Crystal, Symmetry, Case, Theory, Work function Φ [eV]
MnZn2, Fd-3m, (210) surface, DFT-r2SCAN, 4.21
(100)-oriented MoMn surface, Fd3̄m, -, DFT-PBEsol, 3.88
(100)-oriented Sc₄As₃ surface, Pnma, -, r²SCAN+rVV10, 3.50
(102)-oriented CoRhAs surface, Pnma, -, DFT-PBEsol, 4.74
VMn2C, Pnma, (011) surface, DFT-r2SCAN, 3.56
(112)-oriented FePdP surface, Pnma, -, DFT-r2SCAN, 4.66
(101)-oriented Ag₂HgMoS₄ surface, I4̄2m, -, DFT-r2SCAN, 5.91
(100)-oriented W₄Tc surface, I4/m, -, DFT-r2SCAN, 4.16